r2SCAN on HSE06 geometries gives a N$_\text{Ga}$ center in hexagonal GaN (charge -2, spin 1, about C1 symmetry) (remark: the state is in doubt; the ground state is unsure) a net spin on all the Ga atoms of 0.18 electrons and a net spin on all the N atoms of 1.82 electrons.
PBEsol on HSE06 geometries predicts that a Sc$_\text{Mg}$-Ga$_\text{Mg}$ pair in MgO in #225 (charge -1, spin 1/2, about C2v symmetry) (remark: not a gapped ground state in this method) has a net spin on all the Ga atoms of 0.04 electrons, a net spin on all the Mg atoms of 0.22 electrons, a net spin on all the O atoms of 0.26 electrons and a net spin on all the Sc atoms of 0.48 electrons.
r2SCAN on HSE06 geometries gives Ga on Si's site next to Mg on Si's site in α-quartz SiO2 in P3221 (charge 0, spin 1/2, about C1 symmetry) a net spin on all the Ga atoms of 0.00 electrons, a net spin on all the Mg atoms of 0.00 electrons, a net spin on all the O atoms of 1.00 electrons and a net spin on all the Si atoms of 0.00 electrons.
PBEsol on HSE06 geometries gives a V$_\text{O}$-In$_\text{Ga}$ pair in monoclinic Ga$_2$O$_3$ (charge +1, spin 1/2, on the Ga site with 4 O at a mean 1.84 Å and the O site with 3 Ga at a mean 1.91 Å, about Cs symmetry) (remark: this charge is never the stable one) a net spin on all the Ga atoms of 0.20 electrons, a net spin on all the In atoms of 0.36 electrons and a net spin on all the O atoms of 0.45 electrons.